DFT results

1. α-LiFe5O8: r2SCAN+U formation energy -1.8 eV/atom